α-quartz SiO2 [P3221], Ge on Si's site next to S on O's site, charge -1, spin 1/2, about C1 symmetry, nucleus: Si with 4 O at 1.58 to 1.63 Å, 3.22 Å from the atom with the most spin; PBEsol on HSE06 geometries (remark: a lower, rearranged state exists); net spin on the atom (in its Voronoi cell) 0.004 electrons
HfSiO$_4$ [I4$_1$/amd], nitrogen–boron defect pair (NO–BSi), charge -1, spin 1/2, about Cs symmetry, nucleus: O with 1 B at 1.50 Å and 2 Hf at 2.10 to 2.18 Å, 2.56 Å from the atom with the most spin, mean of 2 alike; hybrid DFT (HSE06); net p spin on the atom (in its PAW sphere) 0.016 electrons
amorphous indium gallium zinc oxide with an atomic ratio of In:Ga:Zn = 1:3:2, O atom (bonded to 2 In and 1 Ga; 3.25 Å from the defect) at an O vacancy (charge +2; the missing O was bonded to 1 In, 2 Ga and 1 Zn; nearest metals In at 2.1 Å, Zn at 2.3 Å, Ga at 2.4 Å, Ga at 2.4 Å and In at 2.8 Å); HSE06 on r2SCAN geometries (remark: such values missed their lab check; a learned potential made the glass); quadrupole coupling C_Q of ¹⁷O 4.60 MHz
added hydrogen atom in amorphous Ti$_{47}$N$_{33}$O$_{20}$, in one cell, at the highest saddle of the easiest endless path, with nearby atoms Ti 1.92, Ti 2.11, O 2.17, Ti 2.27, Ti 2.45 Å away, without zero-point energy; PBEsol on rescaled r2SCAN geometries (remark: not checked against measurements; for H in metallic glasses such barriers are mostly above the measured ones; a learned potential made the glass); activation energy of permeation (per atom, from H2 gas) 1.11 eV; activation energy of diffusion 1.70 eV
dissociation of aqueous [Pd(C$_3$H$_2$O$_4$)(H$_2$O)$_2$] into H⁺ and [Pd(C$_3$H$_2$O$_4$)(OH)(H$_2$O)]⁻, ligand, in any protonation state: malonate; ωB97M-V/SMD//B3LYP-D4 with no outer waters and a literature proton hydration energy (remark: this method missed its lab check; the method's mean absolute error on like measurements is 4.1 log units); pKa at 25 °C 4.2; standard Gibbs energy of reaction at 25 °C 24.1 kJ/mol
amorphous ternary oxide containing gallium and zinc in a mole ratio of 1 to 5, Zn atom (bonded to 4 O at 1.91 to 2.04 Å), defect-free, quenched sample 4; DFT (r2SCAN) (remark: such values missed their lab check; a learned potential made the glass); quadrupole coupling C_Q of ⁶⁷Zn 22.3 MHz; field-gradient asymmetry η 0.41
H interstitial in amorphous In-Sc-O (In:Sc = 5:1); DD-PBE0 (remark: a learned potential made the glass; not checked against measurements; some of its traps are shallow in r2SCAN, and may ionise in a larger cell); standard deviation over sites of the energy as a hydroxyl beside two trapped electrons less that as a hydride (charge -1) 0.48 eV
initially bare Ru(10-10), after adsorbing 4.4 I per nm², reaction I(g) → I(surface), 0.92 nm² cell; rev-vdW-DF2//r2SCAN+rVV10 (remark: r2SCAN+rVV10 missed its lab check; r2SCAN+rVV10's magnetism here may be an artefact); mean reaction energy (from zero up to this coverage) -3.59 eV
amorphous ternary oxide containing gallium and zinc in a mole ratio of 5 to 1, O atom (bonded to 2 Ga and 1 Zn at 1.83 to 1.97 Å) (the higher in coupling of 2 such), defect-free, quenched sample 7; DFT (r2SCAN) (remark: such values missed their lab check; a learned potential made the glass); quadrupole coupling C_Q of ¹⁷O 5.45 MHz; field-gradient asymmetry η 0.41
Cl on O's site in amorphous In-Ga-Zn oxide (In:Ga:Zn = 4:2:3), at an O site originally bonded to Zn at 2.08 Å, In at 2.11 Å, In at 2.18 Å, In at 2.21 Å; DD-PBE0 (remark: a learned potential made the glass; not checked against measurements; one site in one model); Fermi level, counted upwards from the conduction band minimum, at which the ion takes two electrons and parts into a neutral O vacancy and a distant ion (charge +1) 0.17 eV
gas-phase ion-pair formation e⁻ + BMe2(CH2Ph) → BMe(CH2Ph)⁺ (rearranged) + CH3⁻ + e⁻; ωB97M-V//ωB97X-D3(BJ) (remark: not checked against measurements); thermochemical threshold energy at 0 K 9.98 eV
reaction 1/2 [RhCl(CO)2]2(g) + 1/2 [AlCl3]2(g) + 2 H2(g) → RhAl(s) + 2 CO(g) + 4 HCl(g); rev-vdW-DF2 (remark: this method missed its lab check, putting depositions too far uphill); reaction free energy with each gas at 1 bar (300 °C) 0.57 eV; reaction free energy with each gas at 1 bar (400 °C) 0.15 eV
pristine Cu$_2$O (111) facet, surface Cu atom (bonded to O, and to O of the adsorbate; 0.6 Å below the adsorbate-free surface's top heavy atom) beside intact adsorbed EtOH, coverage 0.81 per nm²; HSE06 ΔSCF on r2SCAN+rVV10 geometries (remark: its lab check passed, but had no case like this; another termination may be more stable; the surface is metastable, as it has a lower form; includes a rearrangement of the slab; its calibration, in a metal, may not carry over; less sure for a transition metal in a compound); core-level Cu 2p3/2 binding energy (from the vacuum level of the adsorbate-free surface, calibrated to one measured line) 937.78 eV
single Mn adatom on uncoated InP(110), unreacted with the surface; HSE06+D3(BJ)//r2SCAN+rVV10 (remark: the same calculation in r2SCAN+rVV10 missed its lab check; the intact adatom is only metastable); binding energy against the free atom (positive if bound) 2.21 eV
clean W(110), ordered monolayer of the carboxylic acid C13H23F3O2 (R-COOH → RCOO* + ½ H2, R = 12,12,12-trifluorododecyl), 4.04 molecules per nm², 2 per cell; optB88-vdW on rev-vdW-DF2 geometries (remark: not checked against measurements; noisy by about 0.05 eV); work function of the uncoated surface 5.07 eV
β-Si$_3$N$_4$(0001) functionalized with NH$_2$ at 6.0/nm² and NH at 6.0/nm², band of the wag of NH2 bonded to Hf and N (mixed with the N-N stretch of NH2 bonded to Hf and N; one mode per cell) at the reacting site after the step N-HfCl3* + N2H4 → N-HfCl2(NHNH2)* + HCl (earlier: HfCl4 binds at N-H and loses Cl as HCl), 1.5 nm² cell; rev-vdW-DF2 (remark: such values missed their lab check in r2SCAN+rVV10; the product may have lower forms); harmonic wavenumber 874 cm-1